Simulation summary

[DFT-r2SCAN] MoN2Ta3 (No. 156), P_N (next to 6 Ta), 1/8 substitution (remark: doubtful: the cell may not be fully relaxed): DOS near EF (about ±0.4 eV) = 0.540 states/eV per atom